DFT results

Q: What does HSE06 give for Ba₂Pd₂Sn [#43]?
A: The theoretical band gap including spin-orbit coupling is 0.00 eV.

Task: estimate the r2SCAN+rVV10 result for Cs₂NaAcCl₆ [#14].
Answer: formation energy relative to the convex hull 41 meV per atom, cohesive energy (E_coh) 3.97 eV atom⁻¹, density 3.60 g/cm³ and ΔH_f (incl. SOC) -2.530 eV atom⁻¹

Q: What does r2SCAN give for Co2In9 [P21/c]?
A: The unscreened plasma frequency is 2.84 eV, the rms band velocity at the Fermi level is 4.19 ×10⁵ m/s, the interconnect figure of merit ρλ is 28.0 ×10⁻¹⁶ Ω m², the lowest Drude plasma frequency is 2.26 eV, the maximum Drude plasma frequency is 3.24 eV and the electrical resistivity times electron mean free path (ρ·λ) for transport along the best axis is 22.6 ×10⁻¹⁶ Ω m².

Q: What does r2SCAN give for gold-197 Mössbauer spectra of ZrNiAuIn [#216]?
A: The nuclear quadrupole splitting of Au is 0.00 mm/s.

Q: What does r2SCAN+rVV10 give for Fr₆PoO₆ [#148]?
A: The polonium 6p occupation number per atom is 1.4, the VBM-referenced center of mass of the occupied Po 6p partial DOS is -3.61 eV, the oxygen 2p occupation number per atom is 5.2 and the VBM-referenced center of mass of the occupied O 2p partial DOS is -1.01 eV.

Q: What does r2SCAN+rVV10 give for Bi3Te2S [P-3m1]?
A: The single-crystal elastic constant C11 is 77.9 GPa, the single-crystal elastic constant C12 is 22.0 GPa, the single-crystal elastic constant C13 is 21.9 GPa, the single-crystal elastic constant C33 is 32.2 GPa, the single-crystal elastic constant C44 is 18.9 GPa and the single-crystal elastic constant C14 is 10.5 GPa.

Task: estimate the r2SCAN result for pyrochlore Ca₂Sb₂O₇.
Answer: single-crystal elastic constant C11 289 GPa, single-crystal elastic constant C12 101 GPa and single-crystal elastic constant C44 113 GPa

Q: What does r2SCAN give for ScCo₅ [#216]?
A: The Sc magnetic moment is -0.40 Bohr magnetons.

Q: What does r2SCAN give for KNa₃Pa₂S₆ [#12]?
A: The E_form is -1.71 eV atom⁻¹.

Task: estimate the r2SCAN result for HfAu₄Al₂ [#166].
Answer: E_form -0.42 eV atom⁻¹

Q: What does r2SCAN+U shifted to the HSE06 gap give for PbWF₅ [#15]?
A: The theoretical onset–gap separation (E_onset − E_gap) is 0.68 eV, the lowest photon energy with direct absorption coefficient α_dir ≥ 10 μm⁻¹ is 5.67 eV, the direct-transition absorption coefficient α(589 nm) is 0.00 per μm and the theoretical maximum power conversion efficiency of a 0.5 μm thick solar cell from direct absorption is 2.9 %.

Q: What does r2SCAN+rVV10 give for Y₄IrTe₂S [#10]?
A: The avg. Im ε_inter for λ from 800 to 2500 nm is 13.

Q: What does r2SCAN+rVV10 give for MnN₂F₂ [#12]?
A: The average spin moment m_s per Mn site including the moments it induces is 5 Bohr magnetons.

Task: estimate the r2SCAN result for ZrMnAl [#74].
Answer: theoretical band-gap energy 0.00 eV

Task: estimate the r2SCAN result for BaGa₅ [#191] (remark: metallic, and in good metals electrons carry most of the heat).
Answer: electronic thermal conductivity at room temperature from the Wiedemann–Franz law (PBEsol) 19 W/mK, Pugh ratio (K/G) 4.13, v_l 3.16 km/s, shear wave velocity 1.35 km/s, average acoustic velocity 1.53 km/s, Debye characteristic temperature 161 K and κ_min 0.41 W/mK

Task: estimate the r2SCAN+rVV10 result for C₁₈H₃₂CuN₂O₈P₂ [#2].
Answer: E_form -0.47 eV atom⁻¹